HSE06 predicts that interstitial Co in Si2CN4 (space group Aea2) (remark: a lower state may be missing; the carriers may be the host's own; a charge may not be stable; this method missed its lab check) has a lowest stable charge state of -3 e.
DD-RSH-CAM predicts that interstitial Cr in InAl3As4 (space group P-43m) (an ordered alloy) (remark: a lower state may be missing; this method missed its lab check) has a lowest stable charge state of 0.00 e.